{"compound": "amorphous Hf52Ba48 oxide", "method": "r²SCAN", "remark": "a learned potential made the glass", "static relative permittivity": 15.7}
{"compound": "a-(SiO2)0.529(B2O3)0.257(Y2O3)0.213", "method": "r²SCAN", "remark": "a learned potential made the glass", "static relative permittivity": 8.50}
{"compound": "amorphous In79Si21 oxide", "method": "r²SCAN", "remark": "a learned potential made the glass", "static relative permittivity": 13.8}
{"compound": "a-Ge33Te33Se34 (at.%)", "method": "r²SCAN", "remark": "a learned potential made the glass", "static relative permittivity": 15.0}
{"compound": "a-Ge31Sb27Te42 (at.%)", "method": "r²SCAN", "remark": "a learned potential made the glass", "static relative permittivity": 34.7}
{"compound": "a-(In2O3)0.524(SiO2)0.413(Ga2O3)0.063", "method": "r²SCAN", "remark": "a learned potential made the glass", "static relative permittivity": 11.5}
{"compound": "a-(HfO2)0.54(SiO2)0.27(ZrO2)0.19", "method": "r²SCAN", "remark": "a learned potential made the glass", "static relative permittivity": 14.0}
{"compound": "a-(La2O3)0.575(HfO2)0.425", "method": "r²SCAN", "remark": "a learned potential made the glass", "static relative permittivity": 24.5}
{"compound": "amorphous As32Se58Te10", "method": "r²SCAN", "remark": "a learned potential made the glass", "static relative permittivity": 14.1}
{"compound": "a-(Ta2O5)0.421(La2O3)0.167(SiO2)0.286(TiO2)0.127", "method": "r²SCAN", "remark": "a learned potential made the glass", "static relative permittivity": 17.1}
{"compound": "a-(In2O3)0.471(HfO2)0.279(SiO2)0.25", "method": "r²SCAN", "remark": "a learned potential made the glass", "static relative permittivity": 15.7}
{"compound": "a-Zr0.45Sr0.33Al0.17La0.05O0.813N0.498", "method": "r²SCAN", "remark": "a learned potential made the glass", "static relative permittivity": 17.7}
{"compound": "a-(In2O3)0.389(SnO2)0.333(WO3)0.278", "method": "r²SCAN", "remark": "a learned potential made the glass", "static relative permittivity": 18.6}
{"compound": "a-Ge19Te54Se27 (at.%)", "method": "r²SCAN", "remark": "a learned potential made the glass", "static relative permittivity": 18.9}
{"compound": "a-In2O3–Ga2O3–ZnO (34.1 mol% In2O3, 24.6 mol% Ga2O3, 41.3 mol% ZnO)", "method": "r²SCAN", "remark": "a learned potential made the glass", "static relative permittivity": 14.6}
{"compound": "a-(HfO2)0.5(PbO)0.5", "method": "r²SCAN", "remark": "a learned potential made the glass", "static relative permittivity": 22.1}
{"compound": "a-(ZrO2)0.711(Ta2O5)0.205(HfO2)0.084", "method": "r²SCAN", "remark": "a learned potential made the glass", "static relative permittivity": 22.0}
{"compound": "a-Si0.71Y0.29O0.554N0.867", "method": "r²SCAN", "remark": "a learned potential made the glass", "static relative permittivity": 12.1}
{"compound": "amorphous Sn57Zn43 oxide", "method": "r²SCAN", "remark": "a learned potential made the glass", "static relative permittivity": 15.0}
{"compound": "amorphous Ge14Si12Ga10Se64", "method": "r²SCAN", "remark": "a learned potential made the glass", "static relative permittivity": 8.02}
{"compound": "a-Zr0.8Y0.13Al0.07O1.093N0.538", "method": "r²SCAN", "remark": "a learned potential made the glass", "static relative permittivity": 23.7}
{"compound": "amorphous Si68Ba32 oxide", "method": "r²SCAN", "remark": "a learned potential made the glass", "static relative permittivity": 8.19}
{"compound": "a-Si0.84Mg0.16O0.754N0.724", "method": "r²SCAN", "remark": "a learned potential made the glass", "static relative permittivity": 7.32}
{"compound": "a-(HfO2)0.59(BaO)0.28(GeO2)0.13", "method": "r²SCAN", "remark": "a learned potential made the glass", "static relative permittivity": 14.9}